Simulation summary

At the DFT-r2SCAN level, Y₂MgCo₅B₂ (yttrium magnesium cobalt boride) [P4/mbm, no. 127] shows an electron occupation of the 4d subshell per yttrium atom of 2.4, an occupied Y 4d band centre relative to E_F of -2.39 eV, an electron occupation of the 3d subshell per cobalt atom of 7.9, an occupied Co 3d band centre relative to E_F of -1.66 eV, an electron occupation of the 2p subshell per boron atom of 2.7 and an occupied B 2p band centre relative to E_F of -3.58 eV.
According to DFT-r2SCAN, Pd₁₂Au₃Ge (palladium gold germanide) [P4/mmm, no. 123] has an electron occupation of the 4p subshell per germanium atom of 2.5 and an occupied Ge 4p band centre relative to E_F of -4.46 eV.
According to DFT-r2SCAN, the La-Ni-Ga compound La₄NiGa [C2/c, no. 15] has an electron occupation of the 4s subshell per gallium atom of 1.2, an occupied Ga 4s band centre relative to E_F of -5.83 eV, an electron occupation of the 4p subshell per gallium atom of 2.1 and an occupied Ga 4p band centre relative to E_F of -1.23 eV.
According to r2SCAN+rVV10, C₁₆H₁₃N₃O [Pc, no. 7] has an electron occupation of the 2p subshell per nitrogen atom of 3.7 and a band center ε_2p − E_VBM of occupied N states of -5.09 eV.
At the DFT-r2SCAN level, the Ca-Cu-Ga compound Ca₂Cu₅Ga₄ [Fmmm, no. 69] shows an electron occupation of the 3d subshell per copper atom of 9.7, an occupied Cu 3d band centre relative to E_F of -3.39 eV, an electron occupation of the 4s subshell per gallium atom of 1.4, an occupied Ga 4s band centre relative to E_F of -6.66 eV, an electron occupation of the 4p subshell per gallium atom of 2.8 and an occupied Ga 4p band centre relative to E_F of -3.03 eV.
According to DFT-r2SCAN, La₂Pt₄Ge₃P [Pm, no. 6] has an electron occupation of the 5d subshell per lanthanum atom of 2.2, an occupied La 5d band centre relative to E_F of -2.92 eV, an electron occupation of the 4f subshell per lanthanum atom of 0.2, an occupied La 4f band centre relative to E_F of -2.20 eV, an electron occupation of the 5d subshell per platinum atom of 8.9 and an occupied Pt 5d band centre relative to E_F of -3.94 eV.
At the DFT-r2SCAN level, LiBeAs (lithium beryllium arsenide) [P4/nmm, no. 129] shows an electron occupation of the 4s subshell per arsenic atom of 1.4, a band center ε_4s − E_VBM of occupied As states of -10.84 eV, an electron occupation of the 4p subshell per arsenic atom of 4.0 and a band center ε_4p − E_VBM of occupied As states of -3.13 eV.
According to DFT-r2SCAN, the Sr-Pt compound Sr₂Pt [Fm3̄m, no. 225] has an electron occupation of the 5d subshell per platinum atom of 9.6 and an occupied Pt 5d band centre relative to E_F of -2.93 eV.
At the r2SCAN+rVV10 level, SnAtBr [Pnma] shows an electron occupation of the 5s subshell per tin atom of 1.9, a band center ε_5s − E_VBM of occupied Sn states of -5.36 eV, an electron occupation of the 5p subshell per tin atom of 1.6, an electron occupation of the 6p subshell per astatine atom of 5.2, a band center ε_6p − E_VBM of occupied At states of -1.45 eV and an electron occupation of the 4p subshell per bromine atom of 5.3.
At the r2SCAN+U level, K₄Cu₃F₁₀ (potassium copper fluoride) [I4/mmm, no. 139] shows an electron occupation of the 3p subshell per potassium atom of 6.0, a band center ε_3p − E_VBM of occupied K states of -11.69 eV, an electron occupation of the 3d subshell per copper atom of 9.1, a band center ε_3d − E_VBM of occupied Cu states of -3.78 eV, an electron occupation of the 2p subshell per fluorine atom of 5.8 and a band center ε_2p − E_VBM of occupied F states of -3.48 eV.
At the DFT-r2SCAN level, the Ca-Mg-Pt-In compound Ca₃Mg₂Pt₃In [Amm2, no. 38] shows an electron occupation of the 5d subshell per platinum atom of 9.5, an occupied Pt 5d band centre relative to E_F of -3.12 eV, an electron occupation of the 5s subshell per indium atom of 1.5, an occupied In 5s band centre relative to E_F of -5.74 eV, an electron occupation of the 5p subshell per indium atom of 2.6 and an occupied In 5p band centre relative to E_F of -2.95 eV.
At the r2SCAN+rVV10 level, K₃NaBr₄ (potassium sodium bromide) [Cmmm, no. 65] shows an electron occupation of the 3p subshell per potassium atom of 6.0, a band center ε_3p − E_VBM of occupied K states of -11.42 eV, an electron occupation of the 4p subshell per bromine atom of 5.8 and a band center ε_4p − E_VBM of occupied Br states of -0.58 eV.
At the DFT-r2SCAN level, Y3CuIn3Ge2 [P-62m] shows an electron occupation of the 4d subshell per yttrium atom of 2.1, an occupied Y 4d band centre relative to E_F of -2.44 eV, an electron occupation of the 3d subshell per copper atom of 9.7, an occupied Cu 3d band centre relative to E_F of -3.55 eV, an electron occupation of the 5s subshell per indium atom of 1.1 and an occupied In 5s band centre relative to E_F of -6.14 eV.
At the DFT-r2SCAN level, the Eu-Cu-Sn compound EuCu₂Sn₂ [C2/m, no. 12] shows an electron occupation of the 5d subshell per europium atom of 1.7, an occupied Eu 5d band centre relative to E_F of -2.93 eV, an electron occupation of the 4f subshell per europium atom of 6.8, an occupied Eu 4f band centre relative to E_F of -0.32 eV, an electron occupation of the 3d subshell per copper atom of 9.7 and an occupied Cu 3d band centre relative to E_F of -3.21 eV.
According to DFT-r2SCAN, the Y-Mg-Cu compound YMg₃Cu [Cmmm, no. 65] has an electron occupation of the 4d subshell per yttrium atom of 2.6, an occupied Y 4d band centre relative to E_F of -1.37 eV, an electron occupation of the 3d subshell per copper atom of 9.8 and an occupied Cu 3d band centre relative to E_F of -3.30 eV.
According to r2SCAN+rVV10, Ba3CrS5 [P63/mcm] has an electron occupation of the 5p subshell per barium atom of 6.0, an occupied Ba 5p band centre relative to E_F of -13.05 eV, an electron occupation of the 3d subshell per chromium atom of 4.7, an occupied Cr 3d band centre relative to E_F of -2.92 eV, an electron occupation of the 3p subshell per sulfur atom of 5.1 and an occupied S 3p band centre relative to E_F of -2.79 eV.